DFT results

With MACE-MPA-0 (machine-learned potential), we obtain for ordered Sn0.25Ge0.5Si0.25O2 (No. 12) ((001) plane strained biaxially by +3%) a mean atomic volume of 10 Å³ per atom.

Calculations on AuCrTe2 (P-3m1) with DFT-PBE yield a mean atomic volume of 24 Å³ per atom.